First-principles data

- Fe4Ge3 (#164): DFT (r2SCAN) mass density 7.48 g/cm^3, energy above the convex hull of competing phases 32 meV per atom